Simulation summary

amorphous In-Ga-Zn oxide (In:Ga:Zn = 4:1:1), In atom (bonded to 6 O; 3.54 Å from the defect) at interstitial H (charge +1; as a hydroxyl; nearest metals In at 2.4 Å, In at 2.8 Å, In at 2.8 Å, In at 2.9 Å and Ga at 3.0 Å) by r2SCAN meta-GGA (remark: not checked against measurements; a learned potential made the glass; without the cell's charged background, about 0.2 eV higher per unit of positive charge; with the core hole its sign may differ) → initial-state In 1s core-level binding energy shift relative to the In average in the defect-free film 0.01 eV, defect-induced initial-state shift in the In 1s binding energy of the same atom 0.16 eV
the gas-phase dissociation MoO2(Me-amd)⁻ → MoO2 + Me-amd⁻, Me-amd: N,N'-dimethylacetamidinato by ωB97M-V//ωB97X-D3(BJ) (remark: not checked against measurements) → 0 K dissociation energy 4.51 eV